Q: What does r2SCAN+rVV10 give for orthorhombic MgZn2S3 (Imm2) (temperature: 300)?
A: The r2SCAN BTE lattice thermal conductivity along c at room temperature is 17.25 W/(m K).

Task: estimate the r2SCAN result for tetragonal La2Lu5Pd4 (001) (I4/mmm).
Answer: specific surface energy 0.79 J/m2

Q: What does r2SCAN give for LiTi2O4 spinel (111)?
A: The vacuum work function is 2.95 eV.

Q: What does r2SCAN give for hexagonal Sc3Os3Ge2B (10-10) (P-62m)?
A: The specific surface energy is 2.08 J/m2.

Task: estimate the r2SCAN+rVV10 result for RhTa5O14 (P2/c).
Answer: B0 157 GPa

Task: estimate the r2SCAN result for cubic Mo3Ir (221) (Pm-3n).
Answer: specific surface energy 3.06 J/m2

Q: What does HSE06 give for cubic GdY3O6 (Ia-3)?
A: The computed direct gap Eg^dir is 5.49 eV and the computed band gap with SOC is 5.46 eV.

Q: What does HSE06 give for trigonal Cu2GaRhO4 (P-3m1) (temperature: 300)?
A: The lattice thermal conductivity along the most conductive direction at room temperature from the Boltzmann transport equation with HSE06 is 47.37 W/(m K), the HSE06-BTE average κ_lat at room temperature with no isotope scattering is 40.13 W/(m K), the 4ph share of the total scattering rate of heat-carrying phonons at room temperature (HSE06 phonon BTE) is 8.4 %, the phonon mean free path at 50% cumulative lattice thermal conductivity at room temperature (BTE, HSE06) is 142.4 nm, the BTE-calculated a-axis lattice thermal conductivity κL at room temperature at the HSE06 level is 35.27 W/(m K) and the lattice thermal conductivity along the b axis at room temperature from the Boltzmann transport equation with HSE06 is 35.27 W/(m K).

Task: estimate the strained cells' levels (r2SCAN, without spin-orbit coupling) result for Sb2Te3 (P63mc) (temperature: 600, bands: hse06, carriers: holes, doping: 19).
Answer: valence-band deformation potential 6.1 eV

Q: What does phonons alone in r2SCAN, at 300 K give for alpha-MoSi2 (I4/mmm)?
A: The conduction-electron mean free path at room temperature calculated with r2SCAN plus any correction for spin-orbit interaction is 42.1 nm and the r2SCAN electron-phonon resistivity at room temperature, SOC-corrected where applicable is 14.59 uOhm cm.

Task: estimate the r2SCAN+rVV10 result for monoclinic GaNbO4 (010) (C2/m).
Answer: specific surface energy 1.06 J/m2

Task: estimate the r2SCAN+rVV10 result for rhombohedral AgTaI6 (R-3).
Answer: modulus of rigidity 12 GPa and modulus of elasticity in tension 30 GPa

Q: What does r2SCAN give for ThIrH (P-6m2)?
A: The net magnetization is 0.00 μ_B/atom.

Task: estimate the r2SCAN result for hexagonal Pb3Cd2O8 (P63mc).
Answer: E_f -1.05 eV/atom

Task: estimate the AMSET (on r2SCAN's bands) result for tetragonal BaCd4Se2S3 (P-4m2) (wavelength: 355, thickness: 2000, diameter: 80, bias: 5, gap: HSE06, bands: semilocal).
Answer: μe in the photodiode 120.9 cm²/(V s) and hole drift mobility in the photodiode 3.9 cm²/(V s)

Task: estimate the r2SCAN+rVV10 result for GaF (P4/nmm).
Answer: computed band gap 0.00 eV

Task: estimate the r2SCAN result for tetragonal HgCdAs2P2 (112) (P41) (remark: may be polar).
Answer: specific surface energy 0.51 J/m2

Task: estimate the r2SCAN with the gap of HSE06, with independent particles result for ScInMoO6 (Pbcn) (gap: HSE06, wavelength: 248, period: 100, width: 30, height: 150).
Answer: index of refraction of the film at 248 nm 2.75 and 248 nm k value of the film 1.48

Task: estimate the r2SCAN result for orthorhombic Sc3HfN4 (Cmmm) (wavelength: 633, thickness: 10).
Answer: variation of reflectance R with polarisation at 633 nm 0 points

Task: estimate the Boltzmann equation in r2SCAN+U result for orthorhombic ordered W0.5Mo0.5O2 (Cmmm) (temperature: 300) (remark: without scattering by spins).
Answer: mean phonon thermal conductivity κph at room temperature calculated using r2SCAN with a Hubbard U correction 39.9 W/(m K), minimum over directions of the lattice thermal conductivity κl at room temperature from Boltzmann transport using r2SCAN with a Hubbard U correction 25.76 W/(m K) and ratio of maximum to minimum directional lattice thermal conductivity at room temperature from the Boltzmann transport equation with r2SCAN+U 2.58

Q: What does r2SCAN+U give for hexagonal Ni5O8 (P63mc)?
A: The E_f is -0.84 eV/atom.

Task: estimate the r2SCAN+rVV10 result for Rb2NaIn3Te6 (Ibam).
Answer: calculated density 5.29 g/cm3, decomposition energy ΔEd (compound minus competing phases) 4 meV atom⁻¹ and energy of cohesion 2.98 eV/atom

Q: What does r2SCAN give for rhombohedral Tc4Os4CN (R-3m)?
A: The absorption length at 30.4 nm (TDDFT) is 20.9 nm, the absorption length at 58.4 nm (TDDFT) is 3.9 nm, the 30.4 nm reflectivity calculated with time-dependent DFT is 0.73 % and the 58.4 nm reflectivity calculated with time-dependent DFT is 37.3 %.

Task: estimate the r2SCANh result for orthorhombic ordered Hg0.5Cd0.5As2 (F222).
Answer: average volume per atom 25.5 Å³/atom